rev-vdW-DF2//r2SCAN+rVV10 run on hydroxylated (101) face of α-cristobalite (SiO2) bearing 4.9 Q³ silanols per nm², etch step (*O)3SiF + HF(g) → (*O)2SiF2 + *OH (HF breaking the Si-O back bond; biaxially strained by -4%), periodic slab with a lateral area of 1.50 nm² (remark: r2SCAN+rVV10 missed its lab check on barriers) finished: E(TS) − E(adsorbed reactants) = 1.58 eV, transition-state energy minus the sum of the isolated reactant energies = 0.93 eV, ΔE‡_rev = 0.69 eV